Simulation summary

formula; space group; theory; density of states within about 0.2 eV of the Fermi energy [states/eV per atom]
MgRhIn2; Cmcm, #63; MS-PBEl; 0.350